Bi2CrO6 (bismuth chromium oxide) (No. 41) | DFT-r2SCAN | avg. Bader charge (Bi) 2.04 e | avg. Bader charge (Cr) 2.20 e | avg. Bader charge (O) -1.05 e
Cu4OF5 (No. 13) | r2SCAN+U | avg. Bader charge (Cu) 1.21 e | avg. Bader charge (O) -1.10 e | avg. Bader charge (F) -0.75 e